Compound; Symmetry; Case; Method; Remark; γ_surf [J m-2]
MoPd7; I4/mmm; (100) surface, 7.8 Å film; r²SCAN+SOC; doubtful: it includes the strain energy of another functional's geometry; 1.88
Ca2NH; Fd-3m; (110) surface, 8.8 Å film; HSE12s; doubtful: it includes the strain energy of another functional's geometry; 1.33